Calculated properties

orthorhombic SrScNi<sub>10</sub> (Pmmm, no. 47) was studied in r2SCAN, where its average Bader volume per Sr atom equals 15.9 Å3, its average Bader volume per Sc atom equals 10.8 Å3 and its average Bader volume per Ni atom equals 13.3 Å3.
Cu5O2(PO4)2 (P-1) was studied in r2SCAN, where its average Bader volume per Cu atom equals 10.8 Å3, its average Bader volume per P atom equals 2.8 Å3 and its average Bader volume per O atom equals 13.4 Å3.
Within r²SCAN+rVV10, orthorhombic BaSr<sub>2</sub>Te<sub>3</sub> (Immm, no. 71) is found to have an average Bader volume per Ba atom of 28.6 Å3, an average Bader volume per Sr atom of 21.2 Å3 and an average Bader volume per Te atom of 54.6 Å3.
Within r2SCAN, orthorhombic HfCrB<sub>2</sub> (Amm2, no. 38) is found to have an average Bader volume per Hf atom of 12.0 Å3, an average Bader volume per Cr atom of 10.9 Å3 and an average Bader volume per B atom of 9.5 Å3.
Within r2SCAN, ScCoZn2 (Cmcm) is found to have an average Bader volume per Sc atom of 11.4 Å3, an average Bader volume per Co atom of 16.1 Å3 and an average Bader volume per Zn atom of 16.7 Å3.
monoclinic Ba<sub>8</sub>PdGa<sub>2</sub> (C2/m, no. 12) was studied in r2SCAN, where its average Bader volume per Ba atom equals 39.1 Å3, its average Bader volume per Pd atom equals 51.9 Å3 and its average Bader volume per Ga atom equals 52.5 Å3.
orthorhombic VCoNi<sub>14</sub> (Amm2, no. 38) was studied in r2SCAN, where its average Bader volume per V atom equals 9.0 Å3, its average Bader volume per Co atom equals 10.8 Å3 and its average Bader volume per Ni atom equals 10.8 Å3.
orthorhombic CaMgGe<sub>2</sub> (Pnma, no. 62) was studied in r2SCAN, where its average Bader volume per Ca atom equals 15.0 Å3, its average Bader volume per Mg atom equals 7.4 Å3 and its average Bader volume per Ge atom equals 33.2 Å3.
AuSr$_{2}$N (R3m) was studied in r2SCAN, where its average Bader volume per Sr atom equals 19.2 Å3, its average Bader volume per Au atom equals 36.9 Å3 and its average Bader volume per N atom equals 21.4 Å3.
Within r2SCAN, Zr2CuP (Amm2) is found to have an average Bader volume per Zr atom of 15.4 Å3, an average Bader volume per Cu atom of 17.0 Å3 and an average Bader volume per P atom of 20.6 Å3.
Within r2SCAN, Ba4Sn3O10 (I4/mmm) is found to have an average Bader volume per Ba atom of 22.7 Å3, an average Bader volume per Sn atom of 9.6 Å3 and an average Bader volume per O atom of 13.7 Å3.
rhombohedral VFe<sub>2</sub>Ni (R-3m, no. 166) was studied in r2SCAN, where its average Bader volume per V atom equals 9.9 Å3, its average Bader volume per Fe atom equals 12.3 Å3 and its average Bader volume per Ni atom equals 12.3 Å3.
tetragonal WNi<sub>9</sub>Sb<sub>2</sub> (P4/mmm, no. 123) was studied in r2SCAN, where its average Bader volume per W atom equals 13.5 Å3, its average Bader volume per Ni atom equals 11.2 Å3 and its average Bader volume per Sb atom equals 16.6 Å3.
monoclinic NaCeAgSe<sub>3</sub> (P2<sub>1</sub>/m, no. 11) was studied in r²SCAN+rVV10, where its average Bader volume per Na atom equals 10.4 Å3, its average Bader volume per Ag atom equals 19.8 Å3, its average Bader volume per Ce atom equals 19.3 Å3 and its average Bader volume per Se atom equals 34.5 Å3.
monoclinic C<sub>13</sub>H<sub>14</sub>N<sub>2</sub>O<sub>4</sub> (P2<sub>1</sub>, no. 4) was studied in r²SCAN+rVV10, where its average Bader volume per C atom equals 8.5 Å3, its average Bader volume per H atom equals 5.7 Å3, its average Bader volume per O atom equals 16.2 Å3 and its average Bader volume per N atom equals 12.4 Å3.
Within r2SCAN, rhombohedral ZrTiZn<sub>17</sub> (R3m, no. 160) is found to have an average Bader volume per Zr atom of 16.6 Å3, an average Bader volume per Ti atom of 13.6 Å3 and an average Bader volume per Zn atom of 14.5 Å3.